Computed values

formula & symmetry & method & optical permittivity ε$_{opt}$ \\
\hline
K$_3$TcO$_2$C$_4$N$_4$ & P-1 & r²SCAN & 2.54 \\
AgSb2Se3Cl & P21/m & r²SCAN & 12.95 \\